Simulation summary

Crystal  Space group  Functional  Refractive index in the long-wavelength limit  Electronic part of the relative permittivity (ε_el)  Refractive index n (λ = 589 nm)  Long-wavelength Δn  Δn(589 nm)  Abbe number V_d
trigonal Cr2MgSrO8  P-3m1  r2SCAN shifted to the HSE06 gap  1.98  3.93  2.06  0.017  0.029  17
orthorhombic BiLa2F11  Ibam  r2SCAN shifted to the HSE06 gap  1.54  2.36  1.56  0.069  0.072  31